Q: What does PBEsol give for La,Y-codoped polar orthorhombic (Pca2_1) HfO<sub>2</sub> with La on 6.25% and Y on 6.25% of the cation sites and compensating vacancies on 3.12% of the O sites (fully relaxed at zero stress, one Hf<sub>28</sub>La<sub>2</sub>Y<sub>2</sub>O<sub>62</sub> special quasirandom structure, uniform switching path that exchanges the polar and spacer layers) (remark: not checked against measurements)?
A: The energy barrier to polarisation reversal, ΔE<sub>b</sub> is 65.1 meV per formula unit, the E<sub>reversed</sub> − E<sub>initial</sub> (dopants fixed in place) is 52.5 meV per formula unit and the spontaneous polarization P<sub>s</sub> (half the switched charge along c) is 42.4 μC/cm2.

Task: estimate the r2SCAN+rVV10 result for ZrO<sub>2</sub>:(La,Ta) in the polar Pca2₁ phase, on 12.5% and 12.5% of cation sites respectively (zero stress, single Zr<sub>24</sub>La<sub>4</sub>Ta<sub>4</sub>O<sub>64</sub> SQS, lowest-energy unconstrained switching path found, 32 f.u. reversed) (remark: not checked against measurements; the polar phase is strongly distorted).
Answer: energy barrier to polarisation reversal, ΔE<sub>b</sub> 1.2 meV per formula unit